Calculated properties

Formula; Space group; System; Method; Remark; Result
MgAu2F8; P21/c; Li on Mg's site, in the growth that favours it most; r2SCAN with HSE06 band edges; further charges may be stable; formation energy with Fermi level in mid gap 0.44 eV
AuLaSb2; P4/nmm; -; HSEsol; -; Debye temperature 230 K
BaZn2P2O8; P2_1/c; oxygen monovacancy, 4e site, x = 0.44, y = 0.65, z = 0.62, in the growth limit that most favours the defect; r2SCAN with HSE06 band edges; further charges may be stable; formation energy with Fermi level at valence band top (charge +2) -3.52 eV
KLiMnO2; C2/m; -; r2SCAN + spin-orbit coupling; -; "orbital moments (spins along [1 0.09 0.58], Mn) 0.002 μB; orbital moments (spins along [−0.01 1 0.05], Mn) 0.001 μB"
Fe3YSi2; P6/mmm; -; r2SCAN + spin-orbit coupling; -; "orbital moments (spins along c, Fe) 0.053 μB; orbital moments (spins along a, Fe) 0.049 μB"
RuGa3; P42/mnm; interstitial H; HSE06 hybrid DFT; -; "transition level above valence band (+1/-1) 0.66 eV; transition level below conduction band (+1/-1) 0.14 eV"
a-Sc2O3/WSe2 monolayer interface; -; -; r2SCAN meta-GGA; "a learned potential made the glass; this method failed its lab check"; "insulator density 3.718 g/cm³; insulator's optical permittivity 4.258"
FeMoBaP2; I-4m2; -; r2SCAN + spin-orbit coupling; -; "orbital moments (spins along c, Ba) -0.002 μB; orbital moments (spins along c, Mo) 0.017 μB; orbital moments (spins along c, Fe) 0.066 μB; orbital moments (spins along a, Ba) -0.004 μB; orbital moments (spins along a, Mo) 0.005 μB; orbital moments (spins along a, Fe) 0.077 μB"
C18H14MnN8O4; P-1; -; r2SCAN + spin-orbit coupling; -; "magnetic anisotropy constant 0.0025 MJ/m³; magnetic anisotropy energy 0.0081 meV per magnetic atom"
AgBa4Ge; C2/c; -; r2SCAN meta-GGA; -; spin polarisation at Fermi level 15 %
IrPdLiF6; P-31c; 193Ir Mössbauer spectrum; r2SCAN meta-GGA; -; "quadrupole splitting (Ir) -0.78 mm/s; field gradient Vzz (Ir) -5.06 ×10²¹ V/m²; field gradient's asymmetry (Ir) 0.00"
Pb(001) on C-ended W2C(110) (ζ-Fe2N structure); -; -; r2SCAN+rVV10; -; work of adhesion (at most twice the metal's surface energy) 1.03 J/m²
V2MnTe4; C2/m; -; r2SCAN + spin-orbit coupling; -; "orbital moments (spins along [−0.06 0 1], Mn) 0.040 μB; orbital moments (spins along [−0.06 0 1], V) -0.005 μB; orbital moments (spins along b, Mn) 0.036 μB"
rhombohedral RbHoS2 (0001)/rhombohedral CrGeTe3 (0001) heterointerface; -; -; r2SCAN+rVV10 with HSE06 band edges; "4f levels left out; this method missed its lab check"; "valence offset (film less substrate) 0.16 eV; conduction offset (film less substrate) 2.76 eV"
AuPd2Mn2; C2/m; -; r2SCAN meta-GGA; -; "field gradient Vzz (Au) -12.4 ×10²¹ V/m²; field gradient's asymmetry (Au) 0.96; quadrupole coupling size (Au) 163 MHz; highest NQR line (Au) 93.4 MHz"
AuCu2Cs2Br6; C2/m; 197Au Mössbauer spectrum; r2SCAN+rVV10; -; "quadrupole splitting (Au) 1.35 mm/s; field gradient Vzz (Au) 12.7 ×10²¹ V/m²; field gradient's asymmetry (Au) 0.06"
AuNi3Hf2; P4mm; 197Au Mössbauer spectrum; r2SCAN meta-GGA; -; "quadrupole splitting (Au) -2.10 mm/s; field gradient Vzz (Au) -19.8 ×10²¹ V/m²; field gradient's asymmetry (Au) 0.00"
Sr2Pt; Pnnm; -; r2SCAN meta-GGA; -; "field gradient Vzz (Pt) -5.24 ×10²¹ V/m²; field gradient's asymmetry (Pt) 0.12"
ZnTi(BO3)2; P21/c; Co on Zn's site, in the growth that favours it most; r2SCAN with HSE06 band edges; "further charges may be stable; Its formation energy is below zero at every Fermi level, so either the crystal takes up this defect in bulk, or a competing phase that would limit it isn't listed"; formation energy with Fermi level at valence band top (charge 0) -0.18 eV
PtRh2W2; C2/c; -; r2SCAN meta-GGA; -; "field gradient Vzz (Pt) 5.82 ×10²¹ V/m²; field gradient's asymmetry (Pt) 0.49"
Pb2NbO2(SeO3)2Cl; P21; Nb on Pb's site, site 2a at 0.31 0.45 0.52, in the growth that favours it most; r2SCAN with HSE06 band edges; further charges may be stable; "formation energy with Fermi level at valence band top (charge +3) -2.77 eV; formation energy with Fermi level at valence band top (charge +2) -0.39 eV; formation energy with Fermi level at valence band top (charge +1) 2.36 eV"
BaTa2O6 (barium metatantalate); P-31m; tantalum-site molybdenum, at the allowed chemical potentials that minimize its formation energy; r2SCAN with HSE06 band edges; further charges may be stable; formation energy with Fermi level in mid gap 0.72 eV
Cs2Au2PaTe4; C2/m; -; r2SCAN+rVV10 shifted to the HSE06 gap; -; birefringence at 589 nm 0.971
Bi2AuPd8; Imm2; -; r2SCAN meta-GGA; -; "field gradient Vzz (Au) -7.53 ×10²¹ V/m²; field gradient's asymmetry (Au) 0.81; quadrupole coupling size (Au) 99.5 MHz; highest NQR line (Au) 54.9 MHz"